H/HfSi(210) (atomic adlayer, Si-terminated substrate, b < c < a), 1.07 nm² surface supercell by rev-vdW-DF2 -> work function (16.8 per nm²) 4.55 eV, mean Bader charge per adsorbate (16.8 per nm²) -0.53 e, work function (20.6 per nm²) 4.91 eV, mean Bader charge per adsorbate (20.6 per nm²) -0.51 e
adlayer of HfCp on Hf/N-terminated HfN(100), 1.03 nm² surface supercell by rev-vdW-DF2 (remark: lies above a mixture of thinner and denser layers in rev-vdW-DF2) -> work function (1.9 per nm²) 3.38 eV, mean Bader charge per adsorbate (1.9 per nm²) 0.22 e, work function (2.9 per nm²) 3.42 eV, mean Bader charge per adsorbate (2.9 per nm²) 0.21 e